Computed values

[hybrid DFT (HSE06)] GaAs, C dopant on a Ga site (C_Ga), charge +1: carbon–arsenic distance for the 4 closest arsenic neighbors = 2.11 angstrom, radial force constant kr between C and each of its 4 nearest As neighbours = 4.6 eV/Å²